Calculated properties

| formula | space group | case | theory | remark | result |
|---|---|---|---|---|---|
| amorphous InGaZnO_x (In/Ga/Zn molar ratio 1/4/1) | - | O atom (bonded to 1 In and 2 Ga; 2.78 Å from the defect) at an O vacancy (charge 0; the missing O was bonded to 1 In and 2 Ga; nearest metals Ga at 1.3 Å, In at 1.9 Å, Ga at 2.0 Å, Zn at 3.3 Å and Ga at 3.4 Å) | HSE06 on r²SCAN geometries | such values missed their lab check; a learned potential made the glass; the sign means little, as η is near 1 | C_Q (e²qQ/h) of ¹⁷O 3.75 MHz |
| molybdenum disilicide (MoSi2) | #139 | molybdenum vacancy | PBEsol + transition-state theory with r²SCAN vibrations | the same calculation in r2SCAN missed its lab check on diffusion in compounds; a lower path may exist; uses lower magnetic states in which it wasn't relaxed | log10 of the basal-plane defect diffusion coefficient in cm²/s at 300 °C -48.3 |
| clean (-111)-oriented monoclinic HfO2 surface | - | reacted SF4 (split into F3S (on Hf and O) and F (on Hf)), adsorbed at a surface density of 0.76 × 10¹⁴ per cm² | r²SCAN on r²SCAN+rVV10 geometries | other products may be lower | E_vac(with adsorbate) − E_vac(without adsorbate) 0.18 eV |
| AlP (F-43m) with Cd on 1.56% of the Al sites (3.8×10²⁰ cm⁻³) | - | periodic array of neutral dopants, at the undoped r2SCAN lattice, no spin-orbit coupling | DFT (r2SCAN) | not checked against measurements; its carriers are neither clearly free nor bound; the valence band edge is ill-defined | theoretical in-gap impurity band centroid above the valence band edge 0.07 eV; theoretical lowest energy of the dopant-induced band in the gap, referenced to the top of the valence band 0.04 eV; theoretical E_top − E_VBM for the impurity band in the gap 0.14 eV; occupancy of the in-gap impurity band 67 %; Cd site-projected character of the impurity band (IB) within the bandgap 8 %; projection of the in-gap impurity band onto the atoms adjacent to Cd 31 % |
| amorphous In-Ga-Zn oxide (In:Ga:Zn = 5:1:6) | - | defect-free | HSE06 on r²SCAN geometries | such values missed their lab check; a learned potential made the glass | ¹⁷O NMR quadrupolar coupling C_Q (mean absolute value, averaged over 7 melt-quench models) 3.09 MHz; site-averaged absolute NQCC (C_Q) of O-17, minimum among 7 quenched structures 2.79 MHz; upper end of the range of mean ¹⁷O C_Q magnitudes across 7 quenched samples 3.22 MHz; 1σ quench-to-quench scatter of the mean absolute C_Q of ¹⁷O (7 quenched samples) 0.15 MHz; mean size of the quadrupole coupling C_Q of ⁶⁷Zn, mean over 7 quenched samples 21.2 MHz; mean size of the quadrupole coupling C_Q of ⁶⁷Zn, lowest of 7 quenched samples 20.6 MHz |
| extra beryllium atom in CH2-bridged organosilicate glass (SiCOH) with a CH2 bridge fraction of 0.25 | - | charge: 0, configurational average over supercells | r²SCAN+rVV10 on r²SCAN geometries | not checked against measurements; the glass is a bond-switching model; charge or spin leaves the guest in some cells; a lower path may be missing | migration barrier over 10 Å from the lowest-energy site 2.91 eV |
| amorphous indium-gallium oxide (1:1 In:Ga) | - | O atom (of those within 4 Å) whose 1s level changes most at an O vacancy (charge +2) | HSE06 ΔSCF on r²SCAN geometries | not checked against measurements; a learned potential made the glass; some sites aren't minima in HSE06; some sites include a lasting rearrangement of the glass | 1σ spread of the O 1s core-level binding-energy shift over 38 sites 0.51 eV |
| oxidation of the Si-Si bond in the silicon cluster model SiH2F-SiH3 by H2SO5 in aqueous solution | - | 3 extra explicit H2O, preassociated etchant at 1 mol/L, multistep oxidation | ωB97M-V/SMD//B3LYP-D4 | this method missed its lab check | gas-phase electronic contribution to the activation free energy at 25 °C 71.1 kJ mol⁻¹; implicit solvation contribution to the free energy barrier at 25 °C -22.6 kJ mol⁻¹; ZPE correction to the activation free energy at 25 °C -5.7 kJ mol⁻¹; thermal enthalpy contribution to the Gibbs free energy of activation at 25 °C 1.0 kJ mol⁻¹; entropy correction (-TΔS) to the Gibbs activation energy at 25 °C 47.7 kJ mol⁻¹ |
| 2H-molybdenum ditelluride | #194 | tantalum at an interstitial site | r²SCAN+rVV10 with HSE06 band edges | a lower state may be missing; not converged with the cell's size | ZPL energy for electron capture by the +1 charge state 0.77 eV; relaxation energy for electron capture in charge state +1 0.08 eV; emission FWHM at room temperature for electron capture in charge state +1 0.15 eV |
| amorphous InGaZnO_x (In/Ga/Zn molar ratio 2/3/1) | - | O atom (neighbours Ga at 1.83 Å (which has 4 O), Ga at 1.92 Å (5 O), In at 2.40 Å (6 O)), defect-free quenched configuration #4, spectral broadening 1 eV, measured ZnO peak used as the energy calibration standard | r²SCAN with a full core hole | not checked against measurements; a learned potential made the glass | oxygen K-edge photoabsorption cross section at peak 1 of 4 1.14 Mb; σ_peak (O K-edge, 2nd of 4 peaks) 0.84 Mb; O K-edge absorption cross section at the 3rd of 4 peaks 0.67 Mb; O K-edge NEXAFS peak height (absolute cross section, 4th of 4 peaks) 0.39 Mb |
| amorphous indium-gallium oxide (1:5 In:Ga) | - | Ga atom (bonded to 4 O; to 5 O without the defect; 1.87 Å from the defect) at an O vacancy (charge +2; the missing O was bonded to 3 Ga; nearest metals Ga at 1.9 Å, Ga at 2.2 Å, Ga at 2.8 Å, Ga at 3.0 Å and Ga at 3.3 Å) | DFT (r2SCAN) | not checked against measurements; a learned potential made the glass; includes a lasting rearrangement of the glass; without the cell's charged background, about 0.2 eV higher per unit of positive charge; with the core hole its sign may differ | Ga 1s binding energy shift in the initial-state approximation, relative to the Ga mean in the pristine film -0.44 eV; initial-state ΔBE(Ga 1s) vs. the same atom without the defect -0.57 eV |
| the reaction Ru(CH2CHCHCH2)(PhEt)* → Ru(PhEt)* + CH2CHCHCH2* on Ru(10-15) precovered with 1.2 PhEt per nm² | - | 1.69 nm² cell, PhEt: ethylbenzene | r²SCAN+rVV10//rev-vdW-DF2 | the same calculation in rev-vdW-DF2 missed its lab check on clean surfaces' barriers; the barrier may be too high, as the path starts above the reactants' lowest state; the saddle has no imaginary mode on a rigid slab | apparent activation energy relative to the gas-phase reactant -4.68 eV |
| SiH2Cl2 adsorbed on Si-terminated MnP-type RhSi(011) (axes b < a < c) precovered with 4.4 CH2CHCH2 per nm² | - | in-plane cell area 1.58 nm² | optB88-vdW//rev-vdW-DF2 | the same calculation in rev-vdW-DF2 missed its lab check on clean surfaces | E_ads (negative if bound) -0.50 eV |
| Si–O bond cleavage in Si(OSiH3)3-OSiH3 (SiO2 cluster model) by OH⁻ and N(CH3)4⁺ in aqueous solution | - | extra explicit H2O: 3, etchant: 1 mol/L, preassociated, mechanism: associative | LC-ωPBE-D3(BJ)/SMD//B3LYP-D4 | this method missed its lab check | ΔG‡(25 °C, largest rise from reactants or any earlier minimum) 53.2 kJ mol⁻¹; log10 of the Eyring rate constant per bond (s⁻¹) at 25 °C and 1 M preassociated etchant 3.5 |
| reaction W(CH3)6(g) + Si2H6(g) → W(SiH3)(CH3)5(g) + SiH3CH3(g) | - | - | ωB97X-D3(BJ) | - | ΔS‡ (298 K, 1 bar, singlet path, relative to separated reactants) -225.5 J/(mol K); zero-point contribution to the transition-state enthalpy relative to the separated reactants, singlet path 27.6 kJ mol⁻¹ |
| polar orthorhombic (Pca21) ZrO2 with La on 6.25% of the cation sites and Ta on 6.25% of the cation sites | - | (001) film at -2% biaxial strain, one quasi-random Zr28La2Ta2O64 cell, lowest unconstrained path found for polarization reversal in 32 formula units | r²SCAN+rVV10 | - | volume per cation site (TS) 33.67 Å^3; theoretical energy band gap (at the transition state) 4.07 eV |
| NiCl2(10-14) slab with one more NiCl2 unit | - | reaction NiBr2* → NiBr2(g) at the added Ni atom (originally bonded to 4 Cl), surface area of 1.44 nm² per cell | r²SCAN+rVV10 | not checked against measurements | desorption energy of the volatile etch product 1.52 eV |
| defective BaZrO3 in the perovskite structure with 1 O vacancy and 1 Zr-site Ca per 8 f.u. | - | most stable configuration found, stress-free, Pm symmetry, pseudocubic setting (a ≤ b ≤ c) | r²SCAN+rVV10 | not checked against measurements | a-axis lattice constant 4.192 Å; unit cell parameter b 4.212 Å; cell length c 4.221 Å; V/f.u. 74.54 Å^3; average bond angle at the anions bridging octahedra 171.6 degrees; maximum deviation of the cell angles from 90° 0.1 degrees |
| GaN(10-10) with OH singly capping each uppermost Ga and H singly capping each uppermost N, 1.0 OH per nm² of which are substituted by F | - | surface area of 0.99 nm² per cell | HSE06//r²SCAN+rVV10 | - | E_HOMO of the slab's top half (vs. vacuum level) -7.33 eV; conduction band minimum of the slab's upper half relative to vacuum -3.50 eV |
| amorphous indium-zinc oxide (1:5 In:Zn) | - | O atom (bonded to 1 In and 3 Zn; 2.75 Å from the defect) (the higher in shift of 2 such) at an O vacancy holding two H (charge 0; as two H on metals; the missing O was bonded to 4 Zn; nearest metals Zn at 1.9 Å, Zn at 1.9 Å, Zn at 2.3 Å, Zn at 2.4 Å and Zn at 3.1 Å) | DFT (r2SCAN) | not checked against measurements; a learned potential made the glass; with the core hole its sign may differ | O 1s binding energy shift in the initial-state approximation, relative to the O mean in the pristine film -0.02 eV; initial-state ΔBE(O 1s) vs. the same atom without the defect -0.07 eV |
| clean In0.5Ga0.5As(110) surface | - | recoil ejection of In from the surface, PKA: In, 3 In-As bonds to the surface, depth 0.71 Å below the highest atom, polar angle 50° from the outward normal, random unblocked azimuth, 1.46 nm² cell, 0 K | r²SCAN molecular dynamics | not checked against measurements; may be off, as the trajectory didn't conserve energy well; it passes close to another atom; a weaker kick sends it skimming sideways, and might free it in the end; from the kinematics of one elastic head-on hit from behind, so not a sputtering threshold | He ion energy at which the maximum energy transfer equals the threshold recoil energy 72.6 eV; Ne ion energy at which the maximum energy transfer equals the threshold recoil energy 18.6 eV; Ar ion energy at which the maximum energy transfer equals the threshold recoil energy 12.3 eV; Kr ion energy at which the maximum energy transfer equals the threshold recoil energy 9.69 eV; Xe ion energy at which the maximum energy transfer equals the threshold recoil energy 9.49 eV; electron energy at which the maximum energy transfer T_max equals the threshold recoil energy 365 keV |
| vacant Si site near the boundary between Si4O5N2 and a Si(001) substrate | - | 0.6 Å into the Si from interface 2, at a site bonded to 2 O + 2 Si, Fermi level at the VBM of Si, against Si | DFT (r2SCAN) | one site in one model; includes a wider rearrangement of the stack; its rebonding leaves an atom further out short of a bond; not checked against measurements | E^f (q = +2) 3.92 eV |
| tantalum disilicide (TaSi2) | #180 | dissolved Sb, Δμi ≤ 0 and vacancy E_f ≥ 0 as the only bounds on the rich limits, no limits from other compounds | optB86b-vdW on r²SCAN geometries | not checked against measurements | equilibrium interstitial diffusion activation energy Q in the Ta-rich limit, measured from its lowest-energy site 6.85 eV; equilibrium interstitial diffusion activation energy Q in the Si-rich limit, measured from its lowest-energy site 6.17 eV |
| cadmium telluride (CdTe) | - | complex of an arsenic-on-tellurium substitution and a cadmium vacancy, ground-state configuration in each charge state | hybrid DFT (HSE06) | not checked against measurements | E_f(strained) − E_f(unstrained) for q = -2 at EF = E_VBM, hydrostatic ΔV/V0 = -1.5% -126 meV; E_f(strained) − E_f(unstrained) for q = -2 at EF = E_VBM, hydrostatic ΔV/V0 = +1.5% 100 meV; formation energy shift for q = -2 at EF = EV under -2% in-plane biaxial strain on (001), energetically preferred orientation -242 meV; formation energy shift for q = -2 at EF = EV under +2% in-plane biaxial strain on (001), energetically preferred orientation -101 meV; formation energy at -1% strain under [110] uniaxial stress relative to the unstrained crystal, charge state -2, energetically most favourable orientation, Fermi level at the valence band maximum -113 meV; formation energy at +1% strain under [110] uniaxial stress relative to the unstrained crystal, charge state -2, energetically most favourable orientation, Fermi level at the valence band maximum -26 meV |
| Ti3SiC2 | P63/mmc | Cr on Si's site | PBEsol on r²SCAN geometries | not checked against measurements | solution energy of Cr relative to bulk Cr and bulk Si 2.47 eV |
| (101)-oriented alpha-cristobalite SiO2 with a silanol number of 4.9 OH/nm2 (all single silanols) | - | reaction O-Ta(NMe2)4* + H2S → O-Ta(NMe2)3(SH)* + HNMe2 (co-reactant's ligand exchange; following O-H* + Ta(NMe2)5 → O-Ta(NMe2)4* + HNMe2; the grafted Ta is bonded to one O of the surface), in-plane supercell area of 1.63 nm² | transition-state theory on rev-vdW-DF2//r²SCAN+rVV10 | r2SCAN+rVV10 missed its lab check on barriers; a lower path may exist | lg(k/s⁻¹) for passage over the barrier from the adsorbed state at 400 °C 10.8 |
| Ta(CH3O)5(NH)* → Ta(CH3OH)(CH3O)4N* on the N-terminated ε-TaN(10-11) surface | - | - | harmonic transition-state theory on r²SCAN+rVV10//rev-vdW-DF2 | the same calculation in rev-vdW-DF2 missed its lab check on barriers | log10 of the forward rate constant in s⁻¹ at 200 °C 1.2; log10 of the forward rate constant in s⁻¹ at 300 °C 3.3; log10 of the forward rate constant in s⁻¹ at 400 °C 4.8; log10 of the reverse rate coefficient in s⁻¹ at 300 °C 9.5 |
| wurtzite AlN | P63mc | B on Al's site next to Zr on Al's site, charge +1, C1 symmetry, atom: the defect's B, with 4 N as neighbours | DFT (r2SCAN) | the structure may be metastable in r2SCAN; the defect has a further local mode, which wasn't calculated | highest single-atom vibrational wavenumber with all other atoms frozen 655 cm^-1; Einstein-oscillator wavenumber ν̃_E for one atom vibrating along its second-stiffest axis in an otherwise rigid lattice 617 cm^-1; lowest vibrational wavenumber from the single-atom partial Hessian (all other atoms frozen) 576 cm^-1 |
| single magnesium atom on the (111) face of gold | - | - | r²SCAN+rVV10 | - | energy change for site exchange with a surface atom -0.324 eV |
| Ga7AlAs8 | #216 | germanium-on-arsenic substitution, ordered alloy, 16e, Ga×4 at 2.46 Å on average | r²SCAN with HSE06 band edges | this method missed its lab check | max. stable charge state q 0.00 e; lowest stable charge state -1 e |
| Co diffusion along the Σ11 (113)[1-10] symmetric tilt grain boundary in fcc Ir | - | - | DFT (r2SCAN) | this method missed its lab check | energy of substitutional Co above the most favourable Co configuration there 0.00 eV; energy of the Co–vacancy complex on Ir sites above the most stable Co configuration there 1.44 eV |
| amorphous In-Zn oxide (In:Zn = 2:1) | - | O atom (neighbours Zn at 1.90 Å (which has 4 O), In at 2.07 Å (4 O), In at 2.10 Å (6 O); 3.11 Å from the defect) at an O vacancy holding two H (charge 0; as two H on metals; the missing O was bonded to 3 In and 1 Zn; nearest metals In at 2.0 Å, In at 2.1 Å, In at 2.4 Å, Zn at 2.7 Å and In at 3.3 Å) | DFT (r2SCAN) | such values missed their lab check; a learned potential made the glass | C_Q (e²qQ/h) of ¹⁷O 4.39 MHz; η (EFG) 0.65 |